According to r2SCAN+rVV10, BrCsF (I4/mmm, No. 139) has a quadrupole coupling size (Br) of 709 MHz, a highest NQR line (Br) of 354 MHz, a field gradient Vzz (F) of 5.30 ×10²¹ V/m² and a field gradient's asymmetry (F) of 0.00.
At the DFT (r2SCAN) level, AlNb2Sc (P4/mmm, No. 123) shows a quadrupole coupling size (Nb) of 17.4 MHz, a highest NQR line (Nb) of 2.67 MHz, a field gradient Vzz (Al) of -1.26 ×10²¹ V/m², a field gradient's asymmetry (Al) of 0.00, a quadrupole coupling size (Al) of 4.47 MHz and a highest NQR line (Al) of 1.34 MHz.